HSE06 gives Cu$_4$Al (0001) in P-3m1 (20.3 Å thick layer) (remark: doubtful: it includes the strain energy of another functional's geometry) a surface energy σ of 1.54 J m⁻².
r²SCAN predicts that a (11-20) slab of LaFe$_2$Si (≈8-Å-thick layer, indices in the ordered crystal's lattice basis) has a near-Fermi-level density of states (DOS, window half-width ≈ 0.2 eV) of 0.779 states/eV per atom, an electron spin polarization in an energy window around E$_F$ of -23.29 % and a highest spin moment of any atom of 2.571 Bohr magnetons.
PBEsol predicts that substitutional beryllium on the tin site (Be$_\text{Sn}$) in Ta$_3$Sn in Pm-3n (1 in every 8 substituted) has an energy of substitution of 1.34 eV.
rev-vdW-DF2 gives TaNb$_2$VC$_2$ (11-20) in P3m1 (7.7 Å thick layer) (remark: doubtful: it includes the strain energy of another functional's geometry) a surface energy σ of 3.36 J m⁻².
r²SCAN gives neutral gadolinium on the strontium site (Gd$_\text{Sr}$) in SrGd$_2$O$_4$ in Fd-3m (28-site supercell) (remark: doubtful) a cell spin magnetic moment of 62.89 Bohr magnetons and a highest spin moment of any atom of 6.923 Bohr magnetons.
vdW-DF3-opt1 gives a neutral H interstitial in ZnSn2 in Fm-3m (24-atom cell) (remark: doubtful) a near-Fermi-level density of states (DOS, window half-width ≈ 0.4 eV) of 0.396 states/eV per atom.
r²SCAN predicts that Bi$_2$InSbTe$_6$ (010) in Imm2 (12.7 Å thick layer) has a near-Fermi-level density of states (DOS, window half-width ≈ 0.2 eV) of 0.472 states/eV per atom.
PBEsol predicts that GdLuO$_3$ (001) in Pnma (8.4 Å thick layer) has an average distance from each atom to its closest neighbor of 2.178 Å, a height difference between the highest and lowest nuclei in the film of 7.121 Å and a smallest interatomic separation of 2.116 Å.